Computed values

- CoCu<sub>2</sub>SiS<sub>4</sub> [Pc]: r²SCAN (remark: not the ground state; doubtful) m<sub>h</sub>* (harmonic average over directions) 0.767 m0
- RuHfZr [I4mm]: PBEsol direction-averaged ρλ 9.571 10⁻¹⁶ Ω m², in-plane ρλ product 7.756 10⁻¹⁶ Ω m², bulk resistivity × MFP, c direction 17.99 10⁻¹⁶ Ω m², ν<sub>VRH</sub> 0.302, polycrystalline longitudinal elastic wave velocity v<sub>l</sub> 4.710 km/s, transverse wave speed c<sub>T</sub> in a polycrystalline solid 2.509 km/s
- Pb2AlTaO6 [Fm-3m]: r²SCAN m<sub>h</sub>* (harmonic average over directions) 0.463 m0
- Sn<sub>2</sub>InMg<sub>9</sub> [P4/mmm], keeping the Mg<sub>9</sub>InGa<sub>2</sub> lattice: HSE06 average DOS within approximately ±0.4 eV of the Fermi level 0.311 states/eV per atom
- Zn<sub>2</sub>PdTi [F-43m]: r²SCAN unit-cell edge length a 6.143 Å, density 8.169 g/cm³, mean distance to the closest neighbouring atom 2.660 Å
- Ga<sub>2</sub>B<sub>4</sub>As<sub>3</sub>Sb<sub>3</sub> [P3m1]: MACE-MPA-0 (machine-learned potential) cell volume per atom 19 Å3/atom
- Ta<sub>3</sub>Si<sub>2</sub> [P4/mbm]: PET-OMat-S (machine-learned potential) elastic stiffness c44 131.6 GPa, maximum zone-centre phonon frequency ω<sub>max</sub> of the modelled cell 445.0 1/cm, ν<sub>VRH</sub> 0.270, polycrystalline longitudinal elastic wave velocity v<sub>l</sub> 5.324 km/s, transverse wave speed c<sub>T</sub> in a polycrystalline solid 2.991 km/s, Debye temperature from elastic constants 394.4 K
- Sc<sub>4</sub>Gd [I4/mmm]: PET-OMat-S (machine-learned potential) cell volume per atom 26 Å3/atom